Computed values

bixbyite In2O3 (Ia-3), Li on In's site, C2-symmetric In site, charge +1, 1 unpaired electron, no free-carrier scattering, 1e20 defects/cm³ | r2SCAN + T-matrix and Boltzmann transport (remark: this method missed its lab check on dopants that give free carriers; the defect's scattering is probably a little low; leaves out scattering by the defect's spin or reorientation; rough, as an atom is too loosely held to be harmonic) | 200 K lattice thermal conductivity: 14.1 W/mK | 400 K lattice thermal conductivity: 7.58 W/mK | 600 K lattice thermal conductivity: 5.42 W/mK